Calculated properties

formula & system & method & net spin on all the C atoms [electrons] & net spin on all the Os atoms [electrons] & net spin on all the Si atoms [electrons] \\
\hline
4H-silicon carbide & Os$_{Si}$ center, 4H polytype, charge -1, spin 1/2, on the hexagonal site of Si, about Cs symmetry & DD-PBE0 on HSE06 geometries & 0.32 & 0.35 & 0.33 \\